When the (11-20) facet of K-Cd-Bi compound K4CdBi2 (space group No. 166) (film thickness 12.2 Å) is calculated with HSE, the ⟨d_NN⟩ is 3.197 angstrom, the slab thickness between the outermost nuclei is 9.168 angstrom and the shortest nearest-neighbor distance is 2.739 angstrom.
We ran optB88-vdW on Hf_Zr (13-fold site) in Co2Zr3Si4 (cobalt zirconium silicide) (space group No. 12) (substituted fraction x = 1/9) and found that its mean density of states in a window of roughly ±0.4 eV centred on E_F is 0.603 states/eV per atom.